Calculated properties

Q: What does r2SCAN+rVV10 give for tetragonal Sc2SiSe [I4_1/amd]?
A: The net magnetization is 0.0 Bohr magnetons per atom.

Q: What does DFT (r2SCAN) give for the (001) surface of K5Sc3F14 [P4/mnc] (remark: may be polar)?
A: The surface formation energy is 1.1 J/m^2.